Simulation summary

formula, system, functional, remark, result
a-InGaZnO₄ (cooling rate 270 K/ps), "12 O atoms (those within 4 Å of the defect) at an O vacancy holding one H (charge +1; as H on metal; the missing O was bonded to 1 In, 1 Ga and 2 Zn; nearest metals Zn at 1.6 Å, In at 2.2 Å, Zn at 2.6 Å, Ga at 3.1 Å and In at 3.4 Å)", DFT (r2SCAN), "not checked against measurements; a learned potential made the glass; includes a lasting rearrangement of the glass; without the cell's charged background, about 0.2 eV higher per unit of positive charge", mean initial-state O 1s binding-energy shift (relative to the same atoms without the defect) -0.06 eV
amorphous In-Zn oxide (In:Zn = 1:1), "13 O atoms (those within 4 Å of the defect) at an O vacancy holding one H (charge -1; as H on metal; the missing O was bonded to 2 In and 1 Zn; nearest metals In at 1.9 Å, Zn at 2.1 Å, In at 2.2 Å, In at 3.2 Å and Zn at 3.6 Å)", DFT (r2SCAN), "not checked against measurements; a learned potential made the glass; the structure isn't a minimum in HSE06; it may ionize in a larger cell; metals trap two of the electrons, and in HSE06 such forms are almost never as stable as charge +1; without the cell's charged background, about 0.2 eV higher per unit of positive charge", mean initial-state O 1s binding-energy shift (relative to the same atoms without the defect) 0.01 eV
amorphous In-Ga-Zn oxide (In:Ga:Zn = 2:1:2), "10 non-hydroxyl O atoms (those within 4 Å of the defect) at interstitial H (charge -1; as a hydroxyl; nearest metals Zn at 2.6 Å, In at 2.7 Å, In at 2.7 Å, Zn at 2.9 Å and In at 2.9 Å)", DFT (r2SCAN), "not checked against measurements; a learned potential made the glass; it may ionize in a larger cell; metals trap two of the electrons, and in HSE06 such forms are almost never as stable as charge +1; without the cell's charged background, about 0.2 eV higher per unit of positive charge", mean initial-state O 1s binding-energy shift (relative to the same atoms without the defect) -0.02 eV
orthorhombic Hf₀.₅Zr₀.₅O₂(100) film on an amorphous Al₂O₃ substrate, model's 4 O atoms bonded to four Al in the amorphous Al2O3 in a stack, PBEsol on HSE06 geometries, atoms' shifts narrowly missed their lab check; one small model of the interface; the alloy is an ordered stand-in; includes this model's interface dipole, mean initial-state O 1s binding-energy shift (relative to the mean line inside the orthorhombic Hf0.5Zr0.5O2) -0.08 eV; lowest initial-state O 1s binding-energy shift (relative to the mean line inside the orthorhombic Hf0.5Zr0.5O2) -0.38 eV; highest initial-state O 1s binding-energy shift (relative to the mean line inside the orthorhombic Hf0.5Zr0.5O2) 0.22 eV
amorphous indium gallium zinc oxide with an atomic ratio of In:Ga:Zn = 1:1:4, "12 O atoms (those within 4 Å of the defect) at an O vacancy holding one H (charge +1; as H on metal; the missing O was bonded to 1 In and 3 Zn; nearest metals Zn at 1.7 Å, Zn at 1.9 Å, In at 2.2 Å, Zn at 2.5 Å and Ga at 3.6 Å)", DFT (r2SCAN), "not checked against measurements; a learned potential made the glass; without the cell's charged background, about 0.2 eV higher per unit of positive charge", mean initial-state O 1s binding-energy shift (relative to the same atoms without the defect) 0.17 eV
amorphous ternary oxide containing indium and gallium in a mole ratio of 1 to 1, "108 O atoms, no defects, quench #4", DFT (r2SCAN), not checked against measurements; a learned potential made the glass, "mean initial-state O 1s binding-energy shift (of the 42 bonded to 1 In and 2 Ga, relative to the mean of all) 0.07 eV"
amorphous ternary oxide containing indium and zinc in a mole ratio of 1 to 5, "11 O atoms (those within 4 Å of the defect) at interstitial H (charge -1; as H on metal; nearest metals Zn at 1.6 Å, Zn at 1.7 Å, Zn at 2.7 Å, Zn at 2.8 Å and In at 2.8 Å)", DFT (r2SCAN), "not checked against measurements; a learned potential made the glass; usually not the lowest form at this charge; without the cell's charged background, about 0.2 eV higher per unit of positive charge", mean initial-state O 1s binding-energy shift (relative to the same atoms without the defect) -0.23 eV
amorphous indium gallium zinc oxide with an atomic ratio of In:Ga:Zn = 1:3:6, "11 non-hydroxyl O atoms (those within 4 Å of the defect) at interstitial H (charge -1; as a hydroxyl; nearest metals Zn at 2.3 Å, Zn at 2.4 Å, Ga at 2.4 Å, Zn at 2.7 Å and Zn at 2.9 Å)", DFT (r2SCAN), "not checked against measurements; a learned potential made the glass; metals trap two of the electrons, and in HSE06 such forms are almost never as stable as charge +1; without the cell's charged background, about 0.2 eV higher per unit of positive charge", mean initial-state O 1s binding-energy shift (relative to the same atoms without the defect) 0.03 eV
Ga₂O₃ (amorphous), "13 non-hydroxyl O atoms (those within 4 Å of the defect) at interstitial H (charge +1; as a hydroxyl; nearest metals Ga at 2.4 Å, Ga at 2.4 Å, Ga at 2.7 Å, Ga at 2.7 Å and Ga at 2.7 Å)", DFT (r2SCAN), "not checked against measurements; a learned potential made the glass; without the cell's charged background, about 0.2 eV higher per unit of positive charge", mean initial-state O 1s binding-energy shift (relative to the same atoms without the defect) 0.19 eV
Al-doped HfO₂/SiO₂/Si(001), model's 6 O atoms bonded to two Hf and one Al in the amorphous HfO2 in a stack, PBEsol on HSE06 geometries, atoms' shifts narrowly missed their lab check; one small model of the interface; includes this model's interface dipole, mean initial-state O 1s binding-energy shift (relative to the mean line inside the amorphous SiO2 on the channel's upper face) 0.43 eV; lowest initial-state O 1s binding-energy shift (relative to the mean line inside the amorphous SiO2 on the channel's upper face) 0.19 eV; highest initial-state O 1s binding-energy shift (relative to the mean line inside the amorphous SiO2 on the channel's upper face) 0.83 eV
amorphous indium gallium zinc oxide with an atomic ratio of In:Ga:Zn = 3:1:2, "11 O atoms (those within 4 Å of the defect) at an O vacancy (charge +2; the missing O was bonded to 3 In and 1 Zn; nearest metals In at 2.4 Å, In at 2.4 Å, In at 2.4 Å, Zn at 2.9 Å and In at 3.2 Å)", DFT (r2SCAN), "not checked against measurements; a learned potential made the glass; without the cell's charged background, about 0.2 eV higher per unit of positive charge", mean initial-state O 1s binding-energy shift (relative to the same atoms without the defect) 0.19 eV
SiO₂/Ge(001), model's 4 O atoms bonded to two Ge in the amorphous SiO2 in a stack, PBEsol on HSE06 geometries, atoms' shifts narrowly missed their lab check; one small model of the interface, mean initial-state O 1s binding-energy shift (relative to the mean line inside the amorphous SiO2) 0.06 eV; lowest initial-state O 1s binding-energy shift (relative to the mean line inside the amorphous SiO2) -0.04 eV; highest initial-state O 1s binding-energy shift (relative to the mean line inside the amorphous SiO2) 0.12 eV
amorphous ternary oxide containing indium and zinc in a mole ratio of 1 to 3, "12 O atoms (those within 4 Å of the defect) at an O vacancy (charge +2; the missing O was bonded to 1 In and 3 Zn; nearest metals In at 2.1 Å, Zn at 2.3 Å, Zn at 2.7 Å, Zn at 3.1 Å and Zn at 3.2 Å)", DFT (r2SCAN), "not checked against measurements; a learned potential made the glass; without the cell's charged background, about 0.2 eV higher per unit of positive charge", mean initial-state O 1s binding-energy shift (relative to the same atoms without the defect) 0.24 eV
amorphous indium gallium zinc oxide with an atomic ratio of In:Ga:Zn = 1:3:2, "15 O atoms (those within 4 Å of the defect) at an O vacancy holding two H (charge 0; as two H on metals; the missing O was bonded to 2 In, 1 Ga and 1 Zn; nearest metals In at 1.6 Å, Ga at 1.8 Å, Zn at 2.7 Å, In at 3.3 Å and Ga at 3.8 Å)", DFT (r2SCAN), not checked against measurements; a learned potential made the glass; the structure isn't a minimum in HSE06; includes a lasting rearrangement of the glass, mean initial-state O 1s binding-energy shift (relative to the same atoms without the defect) 0.10 eV
amorphous ternary oxide containing indium and gallium in a mole ratio of 1 to 5, "14 non-hydroxyl O atoms (those within 4 Å of the defect) at interstitial H (charge +1; as a hydroxyl; nearest metals Ga at 2.3 Å, Ga at 2.4 Å, Ga at 2.5 Å, In at 3.1 Å and In at 3.2 Å)", DFT (r2SCAN), "not checked against measurements; a learned potential made the glass; without the cell's charged background, about 0.2 eV higher per unit of positive charge", mean initial-state O 1s binding-energy shift (relative to the same atoms without the defect) 0.16 eV
amorphous ternary oxide containing indium and gallium in a mole ratio of 3 to 1, "12 O atoms (those within 4 Å of the defect) at an O vacancy (charge 0; the missing O was bonded to 1 In and 2 Ga; nearest metals Ga at 1.6 Å, Ga at 1.9 Å, In at 2.0 Å, Ga at 3.2 Å and In at 3.2 Å)", DFT (r2SCAN), not checked against measurements; a learned potential made the glass, mean initial-state O 1s binding-energy shift (relative to the same atoms without the defect) -0.03 eV
amorphous In-Ga-Zn oxide (In:Ga:Zn = 2:2:1), "11 non-hydroxyl O atoms (those within 4 Å of the defect) at interstitial H (charge -1; as a hydroxyl; nearest metals Ga at 2.3 Å, Ga at 2.8 Å, In at 2.9 Å, Zn at 2.9 Å and In at 3.3 Å)", DFT (r2SCAN), "not checked against measurements; a learned potential made the glass; metals trap two of the electrons, and in HSE06 such forms are almost never as stable as charge +1; includes a lasting rearrangement of the glass; without the cell's charged background, about 0.2 eV higher per unit of positive charge", mean initial-state O 1s binding-energy shift (relative to the same atoms without the defect) 0.02 eV
polar-face SiO₂/4H-SiC interface model 2, model's 59 O atoms bonded to two Si in the amorphous SiO2 in a stack, PBEsol on HSE06 geometries, atoms' shifts narrowly missed their lab check; one small model of the interface, mean initial-state O 1s binding-energy shift (relative to the mean line inside the amorphous SiO2) -0.01 eV; lowest initial-state O 1s binding-energy shift (relative to the mean line inside the amorphous SiO2) -0.48 eV; highest initial-state O 1s binding-energy shift (relative to the mean line inside the amorphous SiO2) 0.29 eV
amorphous indium gallium zinc oxide with an atomic ratio of In:Ga:Zn = 4:2:3, "12 non-hydroxyl O atoms (those within 4 Å of the defect) at interstitial H (charge +1; as a hydroxyl; nearest metals Zn at 2.3 Å, In at 2.6 Å, In at 2.6 Å, Zn at 2.6 Å and In at 3.0 Å)", DFT (r2SCAN), "not checked against measurements; a learned potential made the glass; the structure isn't a minimum in HSE06; includes a lasting rearrangement of the glass; without the cell's charged background, about 0.2 eV higher per unit of positive charge", mean initial-state O 1s binding-energy shift (relative to the same atoms without the defect) -0.03 eV
a-Al₂O₃ between molybdenum (110) contacts, model's 70 O atoms bonded to three Al in the amorphous Al2O3 in a stack, PBEsol on r²SCAN geometries, "atoms' shifts narrowly missed their lab check; one small model of the interface; the stack has a lower, rebuilt form; the shift's zero is unsure by a few tenths of an eV", mean initial-state O 1s binding-energy shift (relative to the mean line 3 to 5.5 Å from the metal in the amorphous Al2O3) -0.08 eV; lowest initial-state O 1s binding-energy shift (relative to the mean line 3 to 5.5 Å from the metal in the amorphous Al2O3) -1.10 eV; highest initial-state O 1s binding-energy shift (relative to the mean line 3 to 5.5 Å from the metal in the amorphous Al2O3) 0.91 eV
amorphous indium gallium zinc oxide with an atomic ratio of In:Ga:Zn = 3:1:1, "11 O atoms (those within 4 Å of the defect) at interstitial H (charge -1; as H on metal; nearest metals In at 1.8 Å, In at 2.2 Å, Ga at 2.6 Å, In at 2.8 Å and In at 3.4 Å)", DFT (r2SCAN), "not checked against measurements; a learned potential made the glass; usually not the lowest form at this charge; includes a lasting rearrangement of the glass; without the cell's charged background, about 0.2 eV higher per unit of positive charge", mean initial-state O 1s binding-energy shift (relative to the same atoms without the defect) -0.04 eV
amorphous In-Ga-Zn oxide (In:Ga:Zn = 10:1:1), "11 O atoms (those within 4 Å of the defect) at an O vacancy holding one H (charge -1; as H on metal; the missing O was bonded to 4 In; nearest metals In at 2.2 Å, In at 2.4 Å, In at 2.5 Å, In at 2.6 Å and In at 2.6 Å)", DFT (r2SCAN), "not checked against measurements; a learned potential made the glass; it may ionize in a larger cell; metals trap two of the electrons, and in HSE06 such forms are almost never as stable as charge +1; without the cell's charged background, about 0.2 eV higher per unit of positive charge", mean initial-state O 1s binding-energy shift (relative to the same atoms without the defect) 0.07 eV
In₂O₃ (amorphous), "11 non-hydroxyl O atoms (those within 4 Å of the defect) at interstitial H (charge -1; as a hydroxyl; nearest metals In at 2.6 Å, In at 2.7 Å, In at 2.8 Å, In at 2.8 Å and In at 3.1 Å)", DFT (r2SCAN), "not checked against measurements; a learned potential made the glass; it may ionize in a larger cell; metals trap two of the electrons, and in HSE06 such forms are almost never as stable as charge +1; includes a lasting rearrangement of the glass; without the cell's charged background, about 0.2 eV higher per unit of positive charge", mean initial-state O 1s binding-energy shift (relative to the same atoms without the defect) -0.16 eV
a-SiO₂ on a-InGaZnO₄, model's 3 O atoms bonded to two Ga and two In in the amorphous InGaZnO4 in a stack, PBEsol on HSE06 geometries, atoms' shifts narrowly missed their lab check; one small model of the interface, mean initial-state O 1s binding-energy shift (relative to the mean line inside the amorphous InGaZnO4) 0.04 eV; lowest initial-state O 1s binding-energy shift (relative to the mean line inside the amorphous InGaZnO4) -0.07 eV; highest initial-state O 1s binding-energy shift (relative to the mean line inside the amorphous InGaZnO4) 0.11 eV
amorphous indium gallium zinc oxide with an atomic ratio of In:Ga:Zn = 2:3:1, "11 non-hydroxyl O atoms (those within 4 Å of the defect) at interstitial H (charge -1; as a hydroxyl; nearest metals Zn at 2.5 Å, Ga at 2.6 Å, In at 2.8 Å, In at 2.9 Å and In at 3.0 Å)", DFT (r2SCAN), "not checked against measurements; a learned potential made the glass; metals trap two of the electrons, and in HSE06 such forms are almost never as stable as charge +1; includes a lasting rearrangement of the glass; without the cell's charged background, about 0.2 eV higher per unit of positive charge", mean initial-state O 1s binding-energy shift (relative to the same atoms without the defect) 0.00 eV
a-HfO₂ on a-InGaZn₄O₇, model's 21 O atoms bonded to four Hf in the amorphous HfO2 in a stack, PBEsol on HSE06 geometries, atoms' shifts narrowly missed their lab check; one small model of the interface; includes this model's interface dipole, mean initial-state O 1s binding-energy shift (relative to the mean line inside the amorphous InGaZn4O7) -0.68 eV; lowest initial-state O 1s binding-energy shift (relative to the mean line inside the amorphous InGaZn4O7) -1.26 eV; highest initial-state O 1s binding-energy shift (relative to the mean line inside the amorphous InGaZn4O7) -0.31 eV
amorphous In-Ga-Zn oxide (In:Ga:Zn = 1:1:2), "10 non-hydroxyl O atoms (those within 4 Å of the defect) at interstitial H (charge -1; as a hydroxyl; nearest metals Zn at 2.4 Å, Zn at 2.4 Å, Zn at 2.5 Å, Ga at 2.8 Å and In at 3.0 Å)", DFT (r2SCAN), "not checked against measurements; a learned potential made the glass; it may ionize in a larger cell; metals trap two of the electrons, and in HSE06 such forms are almost never as stable as charge +1; without the cell's charged background, about 0.2 eV higher per unit of positive charge", mean initial-state O 1s binding-energy shift (relative to the same atoms without the defect) 0.01 eV
a-Al₂O₃ on a-InGaZn₄O₇, model's 2 O atoms bonded to two Al and one Ga in the amorphous Al2O3 in a stack, PBEsol on HSE06 geometries, atoms' shifts narrowly missed their lab check; one small model of the interface; includes this model's interface dipole, mean initial-state O 1s binding-energy shift (relative to the mean line inside the amorphous InGaZn4O7) 0.02 eV; lowest initial-state O 1s binding-energy shift (relative to the mean line inside the amorphous InGaZn4O7) -0.08 eV; highest initial-state O 1s binding-energy shift (relative to the mean line inside the amorphous InGaZn4O7) 0.12 eV
amorphous Ga-Zn oxide (Ga:Zn = 2:1), "11 O atoms (those within 4 Å of the defect) at an O vacancy (charge 0; the missing O was bonded to 2 Ga and 1 Zn; nearest metals Ga at 1.5 Å, Ga at 1.7 Å, Zn at 2.2 Å, Ga at 3.2 Å and Ga at 3.3 Å)", DFT (r2SCAN), not checked against measurements; a learned potential made the glass, mean initial-state O 1s binding-energy shift (relative to the same atoms without the defect) -0.04 eV
Al2O3 on In-terminated InAs(001), model's 8 O atoms bonded to two Al in the amorphous Al2O3 in a stack, PBEsol on HSE06 geometries, atoms' shifts narrowly missed their lab check; one small model of the interface, mean initial-state O 1s binding-energy shift (relative to the mean line inside the amorphous Al2O3) -0.87 eV; lowest initial-state O 1s binding-energy shift (relative to the mean line inside the amorphous Al2O3) -1.07 eV; highest initial-state O 1s binding-energy shift (relative to the mean line inside the amorphous Al2O3) -0.62 eV
amorphous Hf0.5Zr0.5O2 on amorphous SiO2, model's 3 O atoms bonded to two Zr and one Si in the amorphous SiO2 in a stack, PBEsol on HSE06 geometries, atoms' shifts narrowly missed their lab check; one small model of the interface; includes this model's interface dipole, mean initial-state O 1s binding-energy shift (relative to the mean line inside the amorphous Hf0.5Zr0.5O2) 0.33 eV; lowest initial-state O 1s binding-energy shift (relative to the mean line inside the amorphous Hf0.5Zr0.5O2) 0.04 eV; highest initial-state O 1s binding-energy shift (relative to the mean line inside the amorphous Hf0.5Zr0.5O2) 0.62 eV
amorphous indium gallium zinc oxide with an atomic ratio of In:Ga:Zn = 2:1:1, "10 non-hydroxyl O atoms (those within 4 Å of the defect) at interstitial H (charge -1; as a hydroxyl; nearest metals Zn at 2.5 Å, Ga at 2.8 Å, In at 2.8 Å, In at 3.0 Å and In at 3.0 Å)", DFT (r2SCAN), "not checked against measurements; a learned potential made the glass; it may ionize in a larger cell; metals trap two of the electrons, and in HSE06 such forms are almost never as stable as charge +1; without the cell's charged background, about 0.2 eV higher per unit of positive charge", mean initial-state O 1s binding-energy shift (relative to the same atoms without the defect) -0.13 eV